DFT results

Task: estimate the r2SCAN on HSE06 geometries result for a titanium dopant on an aluminum site adjacent to a sulfur dopant on a nitrogen site in wurtzite AlN (P6_3mc, no. 186) (+1 charge state, S = 1/2, symmetry close to Cs).
Answer: sum of Al atomic spin populations 0.08 electrons, sum of N atomic spin populations 0.09 electrons, sum of S atomic spin populations 0.03 electrons and sum of Ti atomic spin populations 0.81 electrons